At the DFT-PBEsol level, Ca2SrN2 (P-3m1) shows an electron effective mass m* of 0.26 m_0.

At the AM05 level, ScZn2SbS3O3 (P1) (remark: doubtful) shows an electron effective mass m* of 1.09 m_0.

According to r2SCAN+rVV10, Sn3NO4F3 (R3) has an electron effective mass m* of 1.95 m_0.

At the r2SCAN+D4 level, Al2SSe2 (I4_1md) shows an electron effective mass m* of 0.41 m_0.

At the DFT-PBEsol level, Sc3In2YN6 (P2/m) shows an electron effective mass m* of 0.29 m_0.

At the DFT-r2SCAN level, GaInSSe2 (R3m) shows an electron effective mass m* of 0.15 m_0.

According to TASK, IrPbRbH6 (F-43m) has an electron effective mass m* of 0.66 m_0.

At the mBEEF level, Al2CaSrSi2O8F2 (C2) shows an electron effective mass m* of 0.48 m_0.

According to r2SCAN+D3(BJ)-ATM+SOC, Sn3S3Se2Te (R3) has an electron effective mass m* of 0.35 m_0.

At the DFT-PBEsol level, SiGe9 (Cm) (remark: doubtful: the gap is so narrow that the bands may be inverted) shows an electron effective mass m* of 0.11 m_0.

According to DFT-PBEsol, Mg4SrS2O3 (Cm) has an electron effective mass m* of 0.30 m_0.

According to DFT-r2SCAN, Bi3Rb3Te2SSe3 (Cm) has an electron effective mass m* of 0.20 m_0.

According to r2SCAN+D3(BJ), SnGe3S8 (C2/m) (remark: doubtful) has an electron effective mass m* of 0.43 m_0.

At the DFT-PBEsol level, CsRbIn2I6 (Cm) (remark: doubtful) shows an electron effective mass m* of 1.17 m_0.

According to DFT-HSE06, Al5In2As6P (R3m) has an electron effective mass m* of 0.33 m_0.

According to DFT (LDA), Al2MnV (F-43m) (remark: doubtful: the gap is so narrow that the bands may be inverted) has an electron effective mass m* of 0.80 m_0.

At the TASK level, Cd2SnSe2S2 (Fmm2) shows an electron effective mass m* of 0.32 m_0.

At the DFT-PBEsol level, Zn4SSe2Te (Pmm2) shows an electron effective mass m* of 0.10 m_0.

According to SCAN+rVV10, ScCs2Cl5 (P4/mmm) (remark: doubtful) has an electron effective mass m* of 2.56 m_0.

According to TM, Be2AsP7 (P1) has an electron effective mass m* of 0.65 m_0.

At the DFT-PBEsol level, Cu2HgI4 (copper mercury iodide) (P-42m) shows an electron effective mass m* of 0.22 m_0.

At the DFT-HSE06 level, As2S5 (arsenic(V) sulfide) (Fdd2) shows an electron effective mass m* of 0.93 m_0.

According to AM05, SrCO3 (strontium carbonate) (Imm2) has an electron effective mass m* of 0.61 m_0.

According to DFT-r2SCAN, CsTiO6Br (P312) has an electron effective mass m* of 0.79 m_0.

At the DFT (LDA) level, Ti2CN4 (P-3m1) shows an electron effective mass m* of 1.22 m_0.

At the HISS level, Ge5S4Te (R-3m) (remark: doubtful) shows an electron effective mass m* of 0.15 m_0.

According to HISS, Au2Ca4AsP (P2/m) has an electron effective mass m* of 0.23 m_0.

At the DFT-r2SCAN level, SrNb2O6 (strontium metaniobate) (C2/m) shows an electron effective mass m* of 1.15 m_0.

At the DFT (LDA) level, PdSrO3 (P6_3mc) shows an electron effective mass m* of 1.70 m_0.

At the optPBE-vdW level, ZrLiRb2OF5 (I4mm) (remark: doubtful) shows an electron effective mass m* of 7.77 m_0.

At the MVS level, Al2B4As3PSb2 (Cm) (remark: doubtful) shows an electron effective mass m* of 0.31 m_0.

At the r2SCAN+D3(BJ) level, La2Pt2IBr (C2/m) (remark: doubtful) shows an electron effective mass m* of 1.93 m_0.